Simulation summary

Within GGA-PBE, neutral Ga_As in Ga₃AsBi₂ (space group Cm) (30 atoms per supercell) is found to have an electronic DOS in a window of about ±0.4 eV centered on the Fermi energy of 0.194 states/eV per atom.
Within HSE, the (100) surface of Ga₂S₃ (gallium(III) sulfide) (space group Imm2) (5.4 Å thick film) is found to have an ionization potential of 6.83 eV.